free-standing (111) slab of cubic (Fm-3m) HfO2 with 5 cation layers, with 4 H2O taken up on each face per 44 Å² cell by one-shot HSE06 on r2SCAN+rVV10 orbitals and geometries (remark: not checked against measurements; the film left that phase as it relaxed, and what it became depends on the search; sensitive to the arrangement of H; the k-mesh can miss a band edge) => mean ionization potential (IP) of the top and bottom surfaces 6.60 eV, electron affinity averaged over both surfaces 0.96 eV
a free-standing (001) film of 6 cation layers cut from antipolar orthorhombic (Pbca) Hf0.5Zr0.5O2, indexed on a 10.0 × 5.2 × 5.1 Å cell, Hf and Zr in alternate planes, bare, doped with 1 Ti for Hf per 53 Å² cell, dopants in the second cation layer by r2SCAN+rVV10 (remark: not checked against measurements; includes a lasting rearrangement of the host; the k-mesh can miss a band edge) => vacuum level on the side nearer the dopants minus the valence band edge energy 7.36 eV, IP (far surface) 6.59 eV, dopant-side electron affinity 4.39 eV, χ (surface far from the dopants) 3.63 eV, theoretical band gap (counting any surface states) 2.96 eV
isolated slab of 10 cation layers cleaved from bulk rutile GeO2 (P42/mnm) along the (001) plane, 2×2 cell, with 4 H2O taken up on each face per 78 Å² cell by one-shot HSE06 on r2SCAN+rVV10 orbitals and geometries (remark: not checked against measurements; sensitive to the arrangement of H; the k-mesh can miss a band edge) => mean ionization potential (IP) of the top and bottom surfaces 7.36 eV, electron affinity averaged over both surfaces 3.40 eV, theoretical band gap (counting any surface states) 3.95 eV
free-standing α-Al2O3(01-12) thin film (corundum, R-3c, 8 cation layers), indexed on a 4.8 × 4.8 × 13.0 Å cell, with 1 × (O replaced by 2 Cl) on each face per 24 Å² cell by r2SCAN+rVV10 (remark: the same calculation in HSE06 missed its lab check; the k-mesh can miss a band edge) => ionisation energy from the bulk band edge (mean of both faces) 9.11 eV
unsupported (101) nanosheet comprising 6 cationic layers of t-ZrO2 (P42/nmc), indexed on a 3.6 × 3.6 × 5.2 Å cell, bare, doped with 1 N for O and 1 F for O per 45 Å² cell, dopants in the middle layers by one-shot HSE06 on r2SCAN+rVV10 orbitals and geometries (remark: not checked against measurements; the k-mesh can miss a band edge) => surface ionization potential on the side where the vacuum level lies higher 7.81 eV, ionisation energy on the lower-vacuum-level side 7.62 eV, electron affinity referenced to the higher of the slab's two vacuum levels 2.52 eV, electron affinity χ at the face with the lower vacuum level 2.32 eV, theoretical band gap (counting any surface states) 5.29 eV
free-standing (210) slab of antipolar orthorhombic (Pbca) Hf0.5Zr0.5O2 with 8 cation layers, indexed on a 10.0 × 5.2 × 5.1 Å cell, Hf and Zr in alternate planes, with 3 H2O taken up on each face per 73 Å² cell by r2SCAN+rVV10 (remark: the same calculation in HSE06 missed its lab check; sensitive to the arrangement of H; the k-mesh can miss a band edge) => ionisation energy I from bulk Ev at the face with higher E_vac 6.71 eV, ionisation energy I from bulk Ev at the face with lower E_vac 6.63 eV
freestanding ZrO2 membrane with (111) faces and 6 cation layers, derived from the polar oIII polymorph (Pca2_1), polar axis c, 1×2 cell, with 2 × (OH⁻ added on the positive face and H⁺ added on the negative face), doped with 2 Al for Zr and 1 O vacancy per 92 Å² cell, dopants in the middle layers by r2SCAN+rVV10 (remark: not checked against measurements; sensitive to the arrangement of H; the k-mesh can miss a band edge) => IP of the P+ surface 6.47 eV, ionization potential (IP) of the negative polar face 6.07 eV, EA (positive polar face) 2.44 eV, depth of the conduction band minimum below the vacuum level of the negative polar face 2.04 eV, theoretical band gap (counting any surface states) 4.03 eV
a free-standing (100) film of 6 cation layers cut from cubic (fluorite, Fm-3m) CeO2, with 1 HCl taken up on each face per 29 Å² cell by r2SCAN+rVV10 (remark: not checked against measurements; sensitive to the arrangement of H; the k-mesh can miss a band edge) => mean ionization potential (IP) of the top and bottom surfaces 7.82 eV, electron affinity averaged over both surfaces 5.99 eV, theoretical band gap (counting any surface states) 1.82 eV